Calculated properties

(10-11)-oriented As2BaLi4 surface (space group R-3m, rhombohedral), d_slab = 11.4 Å; SevenNet-l3i5 (machine-learned potential); surface energy 0.44 J m-2
Cu5Sn (space group F-43m, cubic), Cd_Sn center, 1 of 4 replaced; r²SCAN; ΔE_sub 0.04 eV